DFT results

interstitial H near the interface of orthorhombic Hf0.5Zr0.5O2(100) on amorphous Al2O3, 3.5 Å into the amorphous Al2O3 from interface 1, bonded to 1 O at charge +1, bonded to 2 Al at charge -1 by TASK (remark: one site in one model; its depth differs with its charge; the same calculation in HSE06 missed its lab check) => (+1/-1) charge transition level above the VBM of orthorhombic Hf0.5Zr0.5O2 3.51 eV
O vacancy with 2 N in place of 2 O beside it near the interface of orthorhombic Hf0.5Zr0.5O2(100) on amorphous SiO2, orthorhombic Hf0.5Zr0.5O2 side, distance to interface 1 = 0.3 Å by DFT-HSE06 (remark: one site in one model; a metastable level; a nearby site is lower; a lower state of another sort isn't counted; includes a wider rearrangement of the stack; this method missed its lab check) => (+4/+3) charge transition level above the VBM of orthorhombic Hf0.5Zr0.5O2 0.84 eV